Crystal  Space group  Case  Method  Remark  Substitution energy [eV]
InHf4N3  P63/mmc  C_N (site 2 of 2), 1 in 18  r2SCAN+D3(BJ)-ATM  -  1.02
Pt4Se7Te  P3m1  Cl substituting for Se (site 1 of 7), 1 in 21  HSE06+D3(BJ)  doubtful: it includes the strain energy of another functional's geometry  0.79
lead(II) oxide  P63mc  Sb_Pb (site 2 of 2), 1 in 16  r2SCAN+rVV10+SOC  -  0.55
ZnLiRbO2  C2/m  In_Zn, 1 in 6  PET-OMat-S (machine-learned potential)  -  1.21
Ti3SnO7  P21/m  Ag_Sn, 1 in 4  r2SCAN+rVV10  doubtful: it includes the strain energy of another functional's geometry  1.96
hexagonal gallium telluride  P63/mmc  Zn_Te, 1 in 16  HSE06+D3(BJ)  doubtful: it includes the strain energy of another functional's geometry  2.93
FeRuMgP2  I-4m2  Pt_Ru, 1 in 5  TM  doubtful: it includes the strain energy of another functional's geometry  0.43
SnAg2Te3  Fdd2  Cl_Te (site 1 of 3), 1 in 12  HSE06  doubtful: it includes the strain energy of another functional's geometry  -0.02